Computed values

When SmRuGe [No. 129] is calculated with r²SCAN, the magnetization M is 2.0 μB/atom.
When a neutral Pd vacancy in BaPtPdIn2 [P4/nmm] (30-atom cell) is calculated with GGA-PBEsol, the density of states within about 0.4 eV of the Fermi energy is 0.566 states/eV per atom.
We ran HSE on Ag<sub>12</sub>Ga<sub>3</sub>Sn [No. 123] (remark: doubtful: the k-mesh, or the interpolation on it, may be too coarse) and found that its density of states within about 0.4 eV of the Fermi energy is 0.302 states/eV per atom.
When the S<sub>Br</sub> defect in HfCl<sub>2</sub>Br<sub>2</sub> [No. 13] (substitution level 1/12) is calculated with r2SCAN+D3(BJ), the cell spin magnetic moment is 1 Bohr magnetons and the max. atomic spin moment m<sub>s</sub> is 0.607 Bohr magnetons.
When Zr<sub>3</sub>NbN<sub>3</sub>(001) surface [No. 63] (4.6 Å thick) is calculated with GGA-PBEsol, the density of states within about 0.2 eV of the Fermi energy is 0.491 states/eV per atom.
We ran HSE on the neutral V<sub>Ti</sub> defect (14-fold site) in Ti<sub>3</sub>Ru<sub>4</sub>Al [No. 47] (32-site supercell) and found that its density of states within about 0.4 eV of the Fermi energy is 0.388 states/eV per atom.
When CaMgZn<sub>2</sub>Al(100) surface [No. 119] (8.4 Å thick) is calculated with SevenNet-l3i5 (machine-learned potential), the surface energy σ is 0.7 J/m².
When a neutral Sn vacancy (site 3 of 6) in CoAu2Cu3Sn6 [P3m1] (36-atom cell) is calculated with r2SCAN+SOC, the density of states within about 0.4 eV of the Fermi energy is 0.432 states/eV per atom.
We ran r²SCAN on SrSiAs<sub>2</sub>(110) surface [No. 122] (5.0 Å thick) and found that its electron affinity is 3.1 eV.
We ran mBEEF on HfTa5C6 [P-3m1] and found that its density of states within about 0.4 eV of the Fermi energy is 0.290 states/eV per atom.
When NbMnRuIr(110) surface [No. 216] (4.4 Å thick) is calculated with r²SCAN, the surface energy σ is 2.3 J/m².
We ran r²SCAN on Rh substituting for Co (site 1 of 2) in MgCo6Zn6 [C2/m] (1 in 12) (remark: doubtful: it includes the strain energy of another functional's geometry) and found that its substitution energy E<sub>sub</sub> is -0.4 eV.
We ran r2SCAN+rVV10 on V<sub>2</sub>MoCr [No. 123] and found that its density of states within about 0.4 eV of the Fermi energy is 0.883 states/eV per atom.
When the Cu<sub>Hg</sub> defect in HgCN<sub>2</sub> [No. 14] (substitution level 1/8) is calculated with r2SCAN+rVV10, the unit-cell edge length a is 5.448 Å, the lattice parameter b is 6.931 Å, the length of lattice vector c is 6.674 Å and the relative change in volume per atom is -3.253 %.
We ran r²SCAN on BaMgAu<sub>2</sub>Al<sub>2</sub> [No. 164] and found that its density of states within about 0.2 eV of the Fermi energy is 0.388 states/eV per atom.
When a neutral Ta vacancy (next to 1 Nb, 8 Ru, 4 Ta and 1 Ti) in TiTa2Nb3Ru6 [I4mm] (24-atom cell) is calculated with GGA-PBEsol (remark: doubtful: the average over energy may be far from the value at the Fermi level itself, and can even change the other way), the density of states within about 0.4 eV of the Fermi energy is 0.717 states/eV per atom.
When Sc<sub>2</sub>Co<sub>2</sub>Zn [No. 71] is calculated with PET-OMat-S (machine-learned potential), the formation enthalpy is -0.4 eV per atom.
We ran r2SCAN+D3(BJ) on Sb2S2Te [R-3m] and found that its average electron effective mass is 0.15 mₑ.
We ran HSE on the (100) surface of BaGa2Si2 [Cmcm] (4.3 Å film) and found that its work function φ is 3.2 eV.
When HfZrBi(010) surface [No. 62] (7.8 Å thick) is calculated with BLYP, the density of states within about 0.2 eV of the Fermi energy is 0.998 states/eV per atom.
When an ultrathin sheet of ZrSHCl [No. 160] (1 monolayer) is calculated with GLLB-SC, the average electron effective mass is 2.63 mₑ.
We ran r²SCAN on ZrNiSi [No. 62] and found that its formation enthalpy is -0.9 eV per atom.
We ran r²SCAN on Sr<sub>3</sub>AgIn(001) surface [No. 63] (8.5 Å thick) and found that its work function φ is 2.9 eV.
When CuHfP<sub>2</sub>(101) surface [No. 129] (9.9 Å thick) is calculated with N12, the work function φ is 4.7 eV.